First-principles data

Compound & Symmetry & System & Theory & Remark & Result \\
\hline
amorphous In-Ga oxide (In:Ga = 1:2) & - & O atom (bonded to 1 In and 2 Ga; 2.54 Å from the defect) at an O vacancy holding two H (charge 0; as two H on metals; the missing O was bonded to 2 In and 1 Ga; nearest metals Ga at 1.9 Å, Ga at 2.7 Å, In at 2.9 Å, Ga at 3.2 Å and In at 3.3 Å) & HSE06 on r2SCAN geometries & such values missed their lab check; a learned potential made the glass & ¹⁷O quadrupole coupling constant (C_Q) 6.53 MHz \\
gaseous GeH3(NCO) & - & name: (isocyanato)germane & G0W0@ωB97X-D3(BJ)//ωB97X-D3(BJ) & - & binding energy of occupied level 1 counted down from the HOMO, degenerate levels counted once 11.1 eV; binding energy of occupied level 2 counted down from the HOMO, degenerate levels counted once 13.4 eV; binding energy of occupied level 3 counted down from the HOMO, degenerate levels counted once 15.7 eV; binding energy of occupied level 4 counted down from the HOMO, degenerate levels counted once 15.9 eV; binding energy of occupied level 5 counted down from the HOMO, degenerate levels counted once 17.4 eV \\
Al$_2$Sc & #227 & substrate-free layer, 1.53 nm thick, parallel to the (111) plane, 13 atomic layers, both faces Al-terminated and cut 1.64 Å above the next Sc layer & r2SCAN & this method missed its lab check on elements' work functions & workfunction ϕ 4.35 eV \\
slab model of the orthorhombic Pbcn Hf$_{0.5}$Zr$_{0.5}$O$_2$ (010) surface (free-standing, 6 cation layers) & - & indexed on a 4.9 × 5.7 × 5.2 Å cell, Hf and Zr in alternate planes, bare & PBEsol on r2SCAN+rVV10 geometries & not checked against measurements; it may have no barrier to the lower form; only metastable & E$_{surf}$ (mean of both faces) 1.32 J m-2; excess energy over the monoclinic bulk crystal (space group P21/c) 501.1 meV per cation; magnitude of the vacuum-level step across the film 0.30 eV \\